First-principles data

Task: estimate the DFT-PBEsol result for a two-dimensional crystal of CoNiO4 (uniaxial Δa/a0 = -1%, with a the shortest lattice vector).
Answer: E_vac − EF 7.6 eV

Q: What does DFT-r2SCAN give for a two-dimensional crystal of Pd5AlI2 (uniaxial strain εyy = +1.5%, y in-plane and ⊥ shortest lattice vector)?
A: The E_vac − EF is 4.6 eV.